Calculated properties

transition-state theory on HSE06-D3(BJ)//r2SCAN+rVV10 predicts that the reaction Ru(tmm)(CO)3 → Ru(tmm)(CO)2* + CO (Ru(tmm)(CO)3 = tricarbonyl(trimethylenemethane)ruthenium) at a full inhibitor layer of aniline (bound by aniline + OH* → C6H6N* + H2O; 2.7 per nm²) on a-TiO₂ with a surface OH coverage of 4.1 per nm² (cell footprint 1.46 nm², gas pressure set to 10 Pa) (remark: not checked against measurements; from a constrained structure, not a true saddle; one patch of a glass that a learned potential made; with estimated vibrations) has a log10 of the rate constant of the reaction from the adsorbed state in s⁻¹ (250 °C) of -5.4.
transition-state theory on optB88-vdW//r2SCAN+rVV10 predicts that the reaction [C6H13S]* + Ru(EtCp)2 → EtCp* + [C6H13S]Ru(EtCp) (Ru(EtCp)2 = bis(ethylcyclopentadienyl)ruthenium) at a full inhibitor layer of hexanethiol (bound by HexSH → C6H13S* + ½ H2; 5.7 per nm²) on bare (0001) face of ruthenium (cell footprint 1.57 nm², gas pressure set to 10 Pa) (remark: not checked against measurements; an inhibitor lifts off the surface, over an unknown barrier; from a constrained structure, not a true saddle; with estimated vibrations) has a log10 of the rate constant of the reaction from the adsorbed state in s⁻¹ (250 °C) of -53.8.
transition-state theory on optB88-vdW//r2SCAN+rVV10 predicts that the reaction AlEt3 → AlEt2* + Et* (AlEt3 = triethylaluminium) at a full inhibitor layer of aniline (bound by aniline → C6H6N* + ½ H2; 2.6 per nm²) on bare (110) face of molybdenum (cell footprint 1.54 nm², gas pressure set to 10 Pa) (remark: not checked against measurements; an upper limit; from a constrained structure, not a true saddle; the inhibitors move aside, over an unknown barrier; the true top may be higher; with estimated vibrations) has a log10 of the rate constant of the reaction from the adsorbed state in s⁻¹ (250 °C) of -17.8.
transition-state theory on rev-vdW-DF2//r2SCAN+rVV10 gives the reaction O-[C4H12NSi]* + Ru(acac)3 → O-Ru(acac)2* + [C4H12NSi]acac (Ru(acac)3 = tris(acetylacetonato)ruthenium) at a full inhibitor layer of bis(dimethylamino)dimethylsilane (bound by SiMe2(NMe2)2 + H* → SiC4H12N* + C2H7N; 2.1 per nm²), less one molecule per cell, on a-SiO₂ with a surface OH coverage of 4.1 per nm² (cell footprint 1.45 nm², gas pressure set to 10 Pa) (remark: not checked against measurements; one patch of a glass that a learned potential made; the reference layer relaxed to a lower form; the slab has a lower form; with estimated vibrations) a log10 of the rate constant of the reaction from the adsorbed state in s⁻¹ (250 °C) of -23.7.
transition-state theory on rev-vdW-DF2//r2SCAN+rVV10 predicts that the reaction [C5H7O2]* + MoOF4 → F* + [C5H7O2]MoOF3* at a full inhibitor layer of acetylacetone (enol) (bound by Hacac + OH* → C5H7O2* + H2O; 3.6 per nm²), less one molecule per cell, on a-Al₂O₃ with a surface OH coverage of 7.2 per nm² (cell footprint 1.11 nm², gas pressure set to 10 Pa) (remark: not checked against measurements; one patch of a glass that a learned potential made; the slab has a lower form; with estimated vibrations) has a log10 of the rate constant of the reaction from the adsorbed state in s⁻¹ (400 °C) of -0.5.
transition-state theory on rev-vdW-DF2//r2SCAN+rVV10 gives the reaction Mo(MeCp)(CO)2(NO) → Mo(MeCp)(CO)(NO)* + CO* (Mo(MeCp)(CO)2(NO) = dicarbonyl(methylcyclopentadienyl)(nitrosyl)molybdenum) on bare W(110) (1.13 nm² cell, gas at 10 Pa) (remark: this method missed its lab check on sticking probabilities; the adsorbed molecule has a nearly broken bond; with estimated vibrations) a log10 of the rate constant of the reaction from the adsorbed state in s⁻¹ (250 °C) of 8.0.
transition-state theory on optB88-vdW//r2SCAN+rVV10 predicts that the reaction SiH3(NiPr2) → C6H16NSi* + H* (by C-H scission; SiH3(NiPr2) = (diisopropylamino)silane) on bare (111) face of copper (cell footprint 0.88 nm², gas pressure set to 10 Pa) (remark: r2SCAN+rVV10 missed its lab check on sticking probabilities; with estimated vibrations) has a log10 of the rate constant of the reaction from the adsorbed state in s⁻¹ (250 °C) of 2.9.
transition-state theory on rev-vdW-DF2//r2SCAN+rVV10 gives the reaction CoCp2 → Co(C5H5)* + C5H5* (CoCp2 = bis(cyclopentadienyl)cobalt) on Cu₂O(100) with 5.6 bridging OH/nm² (model of native copper oxide) (cell footprint 1.43 nm², gas pressure set to 10 Pa) (remark: this method missed its lab check on sticking probabilities; a higher saddle may lie on the way; a lower path may exist; a spin crossing wasn't calculated; its electronic state is in doubt; with estimated vibrations) a log10 of the rate constant of the reaction from the adsorbed state in s⁻¹ (250 °C) of -10.2.
transition-state theory on rev-vdW-DF2//r2SCAN+rVV10 gives the reaction [C5HF6O2]* + MoO2Cl2 → Cl* + [C5HF6O2]MoO2Cl* at a full inhibitor layer of hexafluoroacetylacetone (enol) (bound by Hhfac → C5HO2F6* + ½ H2; 2.8 per nm²) on bare TiN(100) (1.78 nm² cell, gas at 10 Pa) (remark: not checked against measurements; its electronic state is in doubt; with estimated vibrations) a log10 of the rate constant of the reaction from the adsorbed state in s⁻¹ (400 °C) of -9.4.
transition-state theory on HSE06-D3(BJ)//r2SCAN+rVV10 predicts that the reaction [C7H5O2]* + HfCl4 → Cl* + [C7H5O2]HfCl3 at a full inhibitor layer of benzoic acid (bound by PhCOOH + NH2* → C7H5O2* + NH3; 4.3 per nm²), less one molecule per cell, on a-Si₃N₄ with 4.3 NH₂/nm² and 4.3 NH/nm² (cell footprint 1.16 nm², gas pressure set to 10 Pa) (remark: not checked against measurements; its edge-sharing tetrahedra may be unusually reactive; one patch of a glass that a learned potential made; the slab has a lower form; with estimated vibrations) has a log10 of the rate constant of the reaction from the adsorbed state in s⁻¹ (250 °C) of -6.4.
transition-state theory on ωB97M-V//r2SCAN+rVV10 gives the reaction BuSH → SBu* + H* (by S-H scission; BuSH = butanethiol) on a-HfO₂ with a surface OH coverage of 6.7 per nm² (cell footprint 1.19 nm², gas pressure set to 10 Pa) (remark: r2SCAN+rVV10 missed its lab check on sticking probabilities; one patch of a glass that a learned potential made; with estimated vibrations) a log10 of the rate constant of the reaction from the adsorbed state in s⁻¹ (250 °C) of 9.2.
transition-state theory on rev-vdW-DF2//r2SCAN+rVV10 gives the reaction CoCp2 → C10H9Co* + H* (by C-H scission; CoCp2 = bis(cyclopentadienyl)cobalt) on bare Co(0001) (0.84 nm² cell, gas at 10 Pa) (remark: this method missed its lab check on sticking probabilities; crowded by its periodic images; the adsorbed molecule has a nearly broken bond; with estimated vibrations) a log10 of the rate constant of the reaction from the adsorbed state in s⁻¹ (250 °C) of 9.1.
transition-state theory on HSE06-D3(BJ)//r2SCAN+rVV10 predicts that the reaction Mo(MeCp)(CO)2(NO) → Mo(MeCp)(CO)(NO)* + CO (Mo(MeCp)(CO)2(NO) = dicarbonyl(methylcyclopentadienyl)(nitrosyl)molybdenum) on hydroxylated m-ZrO₂(1̄11) slab carrying 4.5 bridging OH per nm² (cell footprint 1.33 nm², gas pressure set to 10 Pa) (remark: r2SCAN+rVV10 missed its lab check on sticking probabilities; a lower path may exist) has a log10 of the rate constant of the reaction from the adsorbed state in s⁻¹ (250 °C) of 3.6.
transition-state theory on rev-vdW-DF2//r2SCAN+rVV10 gives the reaction Hf(NMe2)4 → Hf(NMe2)3* + NMe2* (Hf(NMe2)4 = tetrakis(dimethylamido)hafnium) at a full inhibitor layer of aniline (bound by aniline → C6H6N* + H*; 4.5 per nm²) on clean (001) surface of C54-TiSi₂ (cell footprint 1.57 nm², gas pressure set to 10 Pa) (remark: not checked against measurements; from a constrained structure, not a true saddle; other bonds change too; the slab has a lower form; with estimated vibrations) a log10 of the rate constant of the reaction from the adsorbed state in s⁻¹ (250 °C) of -39.3.
transition-state theory on ωB97M-V//r2SCAN+rVV10 predicts that the reaction Ge2H6 → GeH2(GeH3)* + H* (opening one of the surface's Si-Si bonds) on Cl-terminated Si(100)-(2×1), one Cl per surface dimer atom (cell footprint 1.18 nm², gas pressure set to 10 Pa) (remark: r2SCAN+rVV10 missed its lab check on sticking probabilities; a lower path may exist; with estimated vibrations) has a log10 of the rate constant of the reaction from the adsorbed state in s⁻¹ (250 °C) of -10.5.
transition-state theory on rev-vdW-DF2//r2SCAN+rVV10 predicts that the reaction O-H* + HfCp2Me2 → O-Hf(C5H5)Me2* + CpH (HfCp2Me2 = bis(cyclopentadienyl)dimethylhafnium) on Mo native oxide, modeled as a-MoO₃ with 4.1 OH/nm² (cell footprint 1.46 nm², gas pressure set to 10 Pa) (remark: this method missed its lab check on sticking probabilities; an upper limit; from a constrained structure, not a true saddle; one patch of a glass that a learned potential made; with estimated vibrations) has a log10 of the rate constant of the reaction from the adsorbed state in s⁻¹ (250 °C) of 2.4.
transition-state theory on rev-vdW-DF2//r2SCAN+rVV10 predicts that the reaction HfCl4 → HfCl3* + Cl* at a full inhibitor layer of acetylacetone (enol) (bound by Hacac + OH* → C5H7O2* + H2O; 2.5 per nm²) on disordered RuO2 layer on Ru(0001), with 3.8 OH per nm² (a model of ruthenium's native oxide) (1.57 nm² cell, gas at 10 Pa) (remark: not checked against measurements; its electronic state is in doubt; one patch of a glass that a learned potential made; with estimated vibrations) has a log10 of the rate constant of the reaction from the adsorbed state in s⁻¹ (250 °C) of 3.1.